Q: What does PBE+D3(BJ) give for neutral interstitial Li (Li_i) in orthorhombic NbW3S8 (Pmm2, no. 25) (24 atoms per supercell, pure elements as reference)?
A: The defect formation energy is -1.97 eV.

Q: What does DFT (PBE) give for a neutral missing O atom (VO) (5-fold site) in orthorhombic La2CuO4 (lanthanum cuprate) (Cmce, no. 64) (28 atoms per supercell, pure elements as reference)?
A: The defect formation energy is 4.05 eV.

Q: What does r2SCAN meta-GGA give for a neutral Sc vacancy in Sc3TiN4 (Pm-3m) (32-atom cell, from the pure elements)?
A: The defect formation energy is 6.52 eV.

Task: estimate the DFT (PBE) result for a neutral Al antisite on the Ga site (AlGa) (site 3 of 3) in trigonal ordered Ga0.75Al0.25N (P3m1, no. 156) (32 atoms per supercell, pure elements as reference) (remark: doubtful: it includes the strain energy of another functional's geometry).
Answer: defect formation energy -1.99 eV

Task: estimate the r2SCAN meta-GGA result for a neutral Si antisite on the Ge site (SiGe) in hexagonal ordered Ge1.5Si1.5N4 (P-6, no. 174) (28 atoms per supercell, pure elements as reference).
Answer: defect formation energy -2.61 eV

Q: What does DFT (PBEsol) give for a neutral Ta vacancy in Li2TaNbO6 (R3) (40-atom cell, from the pure elements)?
A: The defect formation energy is 18.04 eV.

Task: estimate the DFT-LDA result for a neutral Zr interstitial (Zr_i) in monoclinic ordered Zr0.5Ti0.5Se2 (P2/m, no. 10) (24-atom supercell at +2.4% equibiaxial strain parallel to (100), pure elements as reservoirs) (remark: doubtful: it includes the strain energy of another functional's geometry).
Answer: defect formation energy -2.19 eV

Q: What does PET-OMat-S (machine-learned potential) give for a neutral Sn-on-Ge antisite (site 2 of 2) in Sn3Ge2SiN8 (Pm) (28-atom cell, from the pure elements)?
A: The defect formation energy is 1.19 eV.

Task: estimate the PET-MAD-S 1.6 (machine-learned potential) result for a neutral missing Hg atom (VHg) (site 1 of 2) in rhombohedral ordered Cd0.5Hg0.5Te (R3m, no. 160) (32 atoms per supercell, pure elements as reference).
Answer: defect formation energy 1.51 eV

Q: What does r2SCAN meta-GGA give for a neutral Si vacancy (site 1 of 4) in Ti4PtNi3Si4 (Pm) (24-atom cell, from the pure elements)?
A: The defect formation energy is 3.96 eV.

Task: estimate the DFT (PBEsol) result for a neutral Se-on-Te antisite in Mg3Se2Te (P-3m1) (54-atom cell, from the pure elements).
Answer: defect formation energy -0.94 eV

Task: estimate the DFT (PBEsol) result for a neutral S antisite on the In site (SIn) in rhombohedral Co3InSnS2 (R-3m, no. 166) (28 atoms per supercell, pure elements as reference).
Answer: defect formation energy 1.29 eV

Q: What does SevenNet-l3i5 (machine-learned potential) give for a neutral missing B atom (VB) in AlB2-type hafnium diboride (P6/mmm, no. 191) (supercell of 24 atoms, under boron-rich conditions)?
A: The defect formation energy is 2.03 eV.

Q: What does r2SCAN meta-GGA give for a neutral Al vacancy (4-fold site) in sillimanite (Al2SiO5) (Pnma) (32-atom cell, from the pure elements)?
A: The defect formation energy is 13.26 eV.

Q: What does SCAN give for a neutral O vacancy (next to 3 Mg and 1 Zn) in MgZnO2 (Cm) (under -2% of biaxial strain in the (10-10) plane, 32-atom cell, from the pure elements) (remark: doubtful: it includes the strain energy of another functional's geometry)?
A: The defect formation energy is 5.92 eV.

Q: What does r2SCAN+rVV10 give for a neutral missing Sn atom (VSn) in rhombohedral MgSnSb2 (R3m, no. 160) (28 atoms per supercell, pure elements as reference) (remark: doubtful: it includes the strain energy of another functional's geometry)?
A: The defect formation energy is 1.69 eV.

Q: What does PET-OMat-S (machine-learned potential) give for a neutral missing N atom (VN) in rock salt scandium mononitride (Fm-3m, no. 225) (supercell of 54 atoms, under scandium-rich conditions)?
A: The defect formation energy is -0.65 eV.

Task: estimate the DFT (PBE) result for a neutral As antisite on the Al site (AsAl) (next to 1 As and 3 P) in trigonal Al3P2As (P3m1, no. 156) (-1.2% biaxial strain in the (0001) plane (cubic {111}), 24-atom supercell, referenced to the pure elements) (remark: doubtful: it includes the strain energy of another functional's geometry).
Answer: defect formation energy 2.57 eV

Q: What does PBE+D3(BJ) give for a neutral Al vacancy in AlP (I-4m2) (under -2% of biaxial strain in the (001) plane, 32-atom cell, Al-rich) (remark: doubtful: it includes the strain energy of another functional's geometry)?
A: The defect formation energy is 5.21 eV.

Q: What does PBE+D3 give for a neutral missing Te atom (VTe) in rhombohedral Sb2Se2Te (R3m, no. 160) (35-atom supercell at +3% equibiaxial strain parallel to (0001), pure elements as reservoirs) (remark: doubtful)?
A: The defect formation energy is 1.69 eV.

Q: What does PBE+D3 give for a neutral C interstitial in CSi3 (P-4m2) (32-atom cell, Si-rich) (remark: doubtful: it includes the strain energy of another functional's geometry)?
A: The defect formation energy is 0.09 eV.

Q: What does DFT (PBE) give for a neutral missing N atom (Va_N) (next to 3 Ti and 3 V) in trigonal ZrTiVN3 (P3m1, no. 156) (24 atoms per supercell, pure elements as reference)?
A: The defect formation energy is 1.61 eV.

Q: What does r2SCAN meta-GGA give for a neutral Mg antisite on the Mn site (MgMn) in rhombohedral Li2MgMn3O8 (R-3m, no. 166) (56 atoms per supercell, pure elements as reference) (remark: doubtful: it includes the strain energy of another functional's geometry)?
A: The defect formation energy is 2.42 eV.

Q: What does DFT (PBE) give for a neutral Ge interstitial (Ge_i) in phenacite-type germanium(IV) nitride (supercell of 28 atoms, under germanium-rich conditions) (remark: doubtful: it includes the strain energy of another functional's geometry)?
A: The defect formation energy is 4.77 eV.